DFT results

Hf3Pt deposited on amorphous zirconia by r2SCAN with HSE06 band edges (remark: a learned potential made the glass; doubtful) => p-type Schottky barrier height 4.24 eV
bilayer with germanium diiodide on top of WTeSe by r2SCAN+rVV10 with HSE06 band edges (remark: this method failed a lab check: barrier for holes) => barrier height for holes going from WTeSe to GeI2 0.871 eV
face-centered cubic platinum(100)/orthorhombic perovskite yttrium scandate (001) interface, coincidence cell 4 by r2SCAN+rVV10 (remark: this method failed a lab check: work of separation) => work of separation (WoS) 2.00 J/m2
interface between trimolybdenum silicide and germanium(100) by r2SCAN with HSE06 band edges => n-type Schottky barrier height 0.464 eV, p-type Schottky barrier height 0.188 eV